α-Al2O3 in R-3c, C_O–Ca_Al complex, Q = -1, S = 1, ~C1
functional: HSE06
spin population summed over all Al atoms: 0.13 electrons
spin population summed over all C atoms: 1.50 electrons
spin population summed over all Ca atoms: 0.06 electrons
spin population summed over all O atoms: 0.31 electrons

wurtzite AlN, Ge_Al–Li_Al complex, spin-1/2 center with charge 0, near-Cs symmetry
functional: PBEsol on HSE06 geometries
spin population summed over all Al atoms: 0.02 electrons
spin population summed over all Ge atoms: 0.00 electrons
spin population summed over all Li atoms: 0.02 electrons
spin population summed over all N atoms: 0.96 electrons